1. Nb7Au [P4/mmm]: r2SCAN meta-GGA atomic volume 17.9 Å³ per atom
2. Zn3V2O8 [P-1]: DFT (PBEsol) atomic volume 12.3 Å³ per atom
3. TiPtSi [P-62m]: MS1 atomic volume 14.7 Å³ per atom
4. BaSnZnSb2 [Cmc2_1]: DFT (PBEsol) atomic volume 30.0 Å³ per atom